| formula | symmetry | system | functional | remark | result |
|---|---|---|---|---|---|
| MgHfTe2 | P6_3/mmc | - | GGA-PBEsol | without LO-TO splitting | highest phonon wavenumber at q = 0 (without LO–TO splitting) 277 1/cm |
| MnS6F2 | C2/m | ferromagnetic (110) planes stacked antiferromagnetically | rev-vdW-DF2 | - | V/N 19 A^3/atom |
| WMo2SiN2 | P4mm | - | r²SCAN | - | density of states N(E) averaged over approximately EF ± 0.2 eV 0.402 states/eV per atom |
| Ca7Bi3O2 | I4/mmm | ε_biax = +2.4% in the (001) plane | MS-PBEl | - | density of states N(E) averaged over approximately EF ± 0.4 eV 0.394 states/eV per atom |
| Zr4Ru | R-3m | - | r²SCAN | doubtful: two programs disagree under PBEsol | imaginary part of the refractive index at 589 nm 3.305 |
| Sr2PdGa3 | P6_3/mmc | - | BEEF-vdW | - | formation energy per atom -0.5 eV/atom |
| Al4CO4 | Cmc2_1 | ε_biax = +2% in the (001) plane | evGW0@PBEsol | - | computed bandgap energy 5.9 eV |
| Pd8Mn | I4/mmm | ferromagnetic (101) planes stacked antiferromagnetically | GGA-PBEsol | - | density of states N(E) averaged over approximately EF ± 0.4 eV 1.277 states/eV per atom; maximum local spin moment 3.868 μ_B |
| AlGaWO6 | P-31c | - | PET-OMat-S+D3(BJ) (machine-learned potential) | - | lowest q = 0 optical phonon frequency ν_opt (minus sign if imaginary) 74.97 1/cm |
| CaFeOTe | P2_1/m | ε_biax = +2% in the (001) plane | r²SCAN | - | maximum local spin moment 3.420 μ_B; energy relative to the unstrained structure 5.853 meV per atom; half-trace of the in-plane stress tensor (compression negative) 2.291 GPa |
| gamma-Ti3O5 | - | +1.5% [010]/[100] shear strain | GFN1-xTB (tight binding) | doubtful: the average over energy may be far from the value at the Fermi level itself, and can even change the other way | density of states N(E) averaged over approximately EF ± 0.4 eV 1.382 states/eV per atom |
| ScGeBiTe4 | - | nanosheet, both in-plane lattice constants changed by +1.5% | GLLB-SC | - | directionally averaged hole effective mass (harmonic mean) 0.602 m_0 |
| LaAgIn5 | P4/mmm | (001) in-plane biaxial strain of -2.25%, no out-of-plane cell relaxation | r²SCAN | - | computed bandgap energy 0.0 eV |
| ScMn2B6 | Immm | nonmagnetic calculation | LAK | doubtful: it includes the strain energy of another functional's geometry | energy difference ΔE with respect to the ferromagnetically initialised state 303.1 meV per Mn atom |
| Nd2FeCrO6 | P4/mmm | - | GGA-PBEsol | - | ρ_calc 7.564 g/cm3; avg. NN distance rNN 2.040 angstrom; lattice constant a 3.764 angstrom; c-axis lattice parameter 7.630 angstrom; ⟨dNN⟩ (Cr site, 6-fold coordination) 1.888 angstrom |
| HfWSe4 | P-3m1 | - | rVV10 | - | formation energy per atom -0.7 eV/atom |
| ordered Hf0.8Ti0.2SSe | P3m1 | - | r2SCAN+D3(BJ) | - | ρ_calc 6.296 g/cm3; avg. NN distance rNN 2.568 angstrom; lattice constant a 3.654 angstrom; c-axis lattice parameter 30.04 angstrom; ⟨dNN⟩ (Ti site, 6-fold coordination) 2.525 angstrom |
| ordered WSe1.25Te0.75 | Cm | +3.6% [010] uniaxial strain | r2SCAN+D3(BJ) | - | lattice constant a 27.58 angstrom; cell length b 3.507 angstrom; c-axis lattice parameter 5.803 angstrom; ρ_calc 9.117 g/cm3; avg. NN distance rNN 2.568 angstrom; shortest center-to-vertex distance in the Te coordination polyhedron 2.703 angstrom |
| SrNi2P2 | I4/mmm | (110) in-plane biaxial strain of +2.4%, no out-of-plane cell relaxation | WC | - | density of states N(E) averaged over approximately EF ± 0.2 eV 0.639 states/eV per atom |
| YScO3 | Pnma | +1.5% [100] uniaxial strain | SevenNet-0+D3(BJ) (machine-learned potential) | - | V/N 12 A^3/atom |
| Ti2WSn | Cmcm | +2.25% [010]/[001] shear strain | OFR2 | - | density of states N(E) averaged over approximately EF ± 0.2 eV 0.382 states/eV per atom |
| Cs2MnCl5Br | I4mm | ↑↑↓ spin order | PBEsol+U | - | magnetization M 0.1 μB per atom |
| VCrMnGe | F-43m | uniaxial ε_[110] = -3.6%, ε⊥ = 0 | r2SCAN-L | doubtful | magnetization M 0.5 μB per atom |
| AuCdAlTe3 | Cm | - | r²SCAN | - | computed bandgap energy 0.3 eV |